Calculated properties

Y3Pd2Zn [P-3m1] by AM05 (remark: doubtful: it includes the strain energy of another functional's geometry) -> formation enthalpy -0.66 eV per atom
Sc6ZrS8 [Fm-3m], neutral Sc vacancy, 30-atom cell by DFT (LDA) -> density of states within about 0.4 eV of the Fermi energy 0.458 states/eV per atom
Cd3Hg2S2Te3(11-20) surface [R3m], d_slab = 6.6 Å by vdW-DF2 -> electron affinity (EA) 4.09 eV
MgLa2(100) surface [Cmcm], d_slab = 3.8 Å by DFT-HSE06 -> calculated band gap 0.00 eV